First-principles data

Compound	Symmetry	Case	Theory	Film thickness t between the outermost non-hydrogen atom centers [Å]	Smallest separation between two non-hydrogen atoms [Å]
zinc-blende SiGe	F-43m	(110) surface, 9.8 Å film, hydrogen-capped	DFT (PBEsol)	7.778	2.382
diamond cubic Si(0 0 1) surface	Fd-3m	H-passivated thin film, t = 8.2 Å	DFT (PBEsol)	6.741	2.342
diamond-cubic Ge	Fd-3m	(111) surface, 19.5 Å film, hydrogen-capped	DFT-LDA	16.96	2.426